| Compound | Symmetry | System | Theory | Remark | ω_max(Γ) [1/cm] |
|---|---|---|---|---|---|
| β-NiZn | Pm-3m | -2.4% uniaxial strain along [001] | PBE | without LO-TO splitting | 239 |
| ordered Ga0.75Al0.25As | #38 | at a pressure of 8 GPa | GFN1-xTB (tight binding) | without LO-TO splitting | 390 |